crystal & space group & method & me* [m0] \\
\hline
C10H10ClFN2OS & P-1 & r²SCAN+rVV10 & 8.70 \\
SrGa2P2 & P63/mmc & r2SCAN & 0.34 \\
Li2CrO3 & C2/c & r²SCAN+U & 8.10 \\
Ba3SrCa2Mo2O12 & P-4m2 & r2SCAN & 1.00 \\
Li4HoSc3Se8 & R-3m & r2SCAN & 0.67 \\
FrLi3Te2 & C2/m & r²SCAN+rVV10 & 0.56 \\
NaTaVO5 & C2/c & r²SCAN+U & 1.70 \\
TlTcHBr6 & P1 & r²SCAN+rVV10 & 7.40 \\
Rb4LaNp3O12 & Im-3m & r2SCAN & 6.10 \\
BaTeF & C2/m & r²SCAN+rVV10 & 2.60 \\
Cu2ZnGeSe2S2 & Pmn21 & r2SCAN & 0.15 \\
C9H14N3O10S3Tb & P-1 & r²SCAN+rVV10 & 12.00 \\